First-principles data

intermetallic YMnPb (space group P6_3/mmc), lattice fixed to that of ScMnPb by PBEsol => theoretical E_g 0.00 eV
Zn4BiTeSBr (space group I-4m2) by HSE06 => theoretical E_g 0.00 eV
Cs4AuI2Cl (space group P2/m) by WC => theoretical E_g 3.44 eV
TiSn3Se8 (titanium tin selenide) (space group P2/m) by rVV10 => theoretical E_g 0.00 eV